Calculated properties

DFT (r2SCAN) run on Nb6AlSb (Pm-3) finished: atomic volume = 17.9 Å^3/atom
DFT (r2SCAN) run on orthorhombic YZr (Pbcm, orthorhombic) finished: atomic volume = 28.5 Å^3/atom